Computed values

DFT (r2SCAN) run on SrAg2Au in R3m finished: spectral width of the hyperbolic regime = 0.00 eV, average interband ε₂ between 800 and 2500 nm = 34
DFT (r2SCAN) run on Y5RhIn2 in Pbam finished: spectral width of the hyperbolic regime = 0.00 eV, average interband ε₂ between 800 and 2500 nm = 35
DFT (r2SCAN) run on TiTaNbMo in Imm2 finished: spectral width of the hyperbolic regime = 0.00 eV, average interband ε₂ between 800 and 2500 nm = 49
DFT (r2SCAN) run on NiIrSi in Pnma finished: spectral width of the hyperbolic regime = 0.00 eV, average interband ε₂ between 800 and 2500 nm = 41